DFT results

Calculations on Ag1 Cu2 S4 Sb1 (Pmn2$_1$, #31) with HSE06 yield a calculated band gap of 0.73 eV.

Calculations on Er1 Zn2 (Imma, #74) with PBEsol yield a formation energy of -0.40 eV per atom.